DFT results

DFT-HSE06 gives monoclinic Ti-V-Pd-Au compound Ti$_{8}$V$_{4}$PdAu$_{3}$ (space group Cm, no. 8) (remark: doubtful: it includes the strain energy of another functional's geometry) an E$_{f}$ of -0.27 eV/atom.
DFT-PBEsol predicts that orthorhombic Ti-Rh-Au compound TiRh$_{6}$Au$_{2}$ (space group Immm, no. 71) has an E$_{f}$ of -0.20 eV/atom.
PET-OMat-S (machine-learned potential) predicts that YMnFeSi2 (space group I-4m2) has an E$_{f}$ of -0.67 eV/atom.
DFT-PBEsol predicts that hexagonal Ti$_{2}$Ge (titanium germanide) (space group P$\bar{6}$2m, no. 189) has an E$_{f}$ of -0.69 eV/atom.
rev-vdW-DF2 predicts that monoclinic Si$_{8}$Se$_{3}$S (space group Cm, no. 8) (remark: doubtful: it relaxed to a cell whose proportions differ from the given one's by over 8%) has an E$_{f}$ of -0.18 eV/atom.
DFT-r2SCAN gives hexagonal La-Ir-Al compound LaIrAl (space group P$\bar{6}$2m, no. 189) an E$_{f}$ of -0.88 eV/atom.
PET-MAD-S 1.6 (machine-learned potential) gives tetragonal Zr-Rh-Al compound ZrRhAl$_{5}$ (space group P4/mmm, no. 123) an E$_{f}$ of -0.69 eV/atom.
r2SCAN+rVV10 gives orthorhombic YBi$_{3}$O$_{4}$Se$_{2}$ (space group Amm2, no. 38) an E$_{f}$ of -1.69 eV/atom.
PET-OMat-S (machine-learned potential) predicts that tetragonal Ta$_{10}$Ge$_{5}$Si (space group I422, no. 97) has an E$_{f}$ of -0.38 eV/atom.
r2SCAN+SOC predicts that hexagonal TaNbInC (tantalum niobium indium carbide) (space group P$\bar{6}$m2, no. 187) (remark: doubtful: it includes the strain energy of another functional's geometry) has an E$_{f}$ of -0.53 eV/atom.
DFT-r2SCAN predicts that monoclinic Sr$_{2}$SnTe$_{3}$ (strontium tin telluride) (space group C2/c, no. 15) has an E$_{f}$ of -1.42 eV/atom.
rVV10 gives a two-dimensional (2D) nanosheet of monoclinic InSbS$_{3}$ (space group C2/m, no. 12) (1-layer) an E$_{f}$ of -0.41 eV/atom.
PET-OMat-S (machine-learned potential) predicts that Nb3W6Ta2Mo (space group Immm) has an E$_{f}$ of -0.05 eV/atom.
PET-OMat-S (machine-learned potential) predicts that rhombohedral SrLaTeSe (space group R3m, no. 160) has an E$_{f}$ of -1.80 eV/atom.
DFT-HSE06 gives Pd3Au3Ga2 (space group P-62m) (remark: doubtful: it includes the strain energy of another functional's geometry) an E$_{f}$ of -0.47 eV/atom.
LAK predicts that monoclinic La$_{4}$PdPSeS (space group P2/m, no. 10) (remark: doubtful: it includes the strain energy of another functional's geometry) has an E$_{f}$ of -1.76 eV/atom.
SevenNet-l3i5 (machine-learned potential) gives orthorhombic Mn$_{4}$Co$_{6}$SiGe (space group Amm2, no. 38) an E$_{f}$ of -0.18 eV/atom.
PET-OMat-S (machine-learned potential) gives SrCa3Ge2S8 (space group C2) an E$_{f}$ of -1.37 eV/atom.
TM predicts that monoclinic Cs$_{2}$LaBiSe$_{4}$ (cesium lanthanum bismuth selenide) (space group P2/m, no. 10) has an E$_{f}$ of -1.35 eV/atom.
DFT-PBEsol gives orthorhombic In$_{2}$Al$_{2}$PSb$_{3}$ (space group Cmm2, no. 35) an E$_{f}$ of -0.12 eV/atom.
rev-vdW-DF2 gives monoclinic Bi$_{3}$SbAs$_{4}$Se$_{4}$ (space group Cm, no. 8) an E$_{f}$ of -0.12 eV/atom.
DFT (LDA) gives monoclinic Sc$_{4}$GeO$_{8}$ (space group C2/m, no. 12) (remark: doubtful: it includes the strain energy of another functional's geometry) an E$_{f}$ of -3.38 eV/atom.
DFT-PBEsol gives trigonal Cu-Pd-Au compound CuPdAu$_{7}$ (space group P312, no. 149) an E$_{f}$ of -0.03 eV/atom.
PET-OMat-S (machine-learned potential) gives orthorhombic PbGe$_{2}$Se$_{3}$ (space group Cmcm, no. 63) an E$_{f}$ of -0.19 eV/atom.
DFT-PBEsol gives tetragonal Ti$_{2}$VSi$_{2}$ (titanium vanadium silicide) (space group P4/mbm, no. 127) an E$_{f}$ of -0.77 eV/atom.
DFT-HSE06 predicts that tetragonal Fe-Pt-Pd-Ni compound Fe$_{6}$PtPdNi$_{2}$ (space group P4mm, no. 99) has an E$_{f}$ of -0.26 eV/atom.
SevenNet-l3i5 (machine-learned potential) gives hexagonal Ba-Ir-Ga compound BaIrGa$_{2}$ (space group P6$_{3}$/mmc, no. 194) an E$_{f}$ of -0.58 eV/atom.
MACE-MPA-0 (machine-learned potential) predicts that orthorhombic Sr-Ca-Ag-Pd compound SrCa$_{3}$Ag$_{3}$Pd (space group Pmm2, no. 25) has an E$_{f}$ of -0.39 eV/atom.
DFT-r2SCAN gives tetragonal Ni-Zn-Al compound Ni$_{3}$ZnAl$_{2}$ (space group P4/mmm, no. 123) an E$_{f}$ of -0.54 eV/atom.
DFT-PBEsol predicts that monoclinic Ga$_{2}$Al$_{3}$BSb$_{2}$As$_{4}$ (space group Cm, no. 8) has an E$_{f}$ of -0.09 eV/atom.
SG4 predicts that tetragonal Ca-Pd-Ag compound Ca$_{5}$Pd$_{4}$Ag (space group P4/mmm, no. 123) (remark: doubtful: it includes the strain energy of another functional's geometry) has an E$_{f}$ of -0.49 eV/atom.
DFT-r2SCAN predicts that orthorhombic Nb-Zr-V-Cr compound Nb$_{6}$ZrV$_{2}$Cr$_{3}$ (space group Cmmm, no. 65) has an E$_{f}$ of 0.18 eV/atom.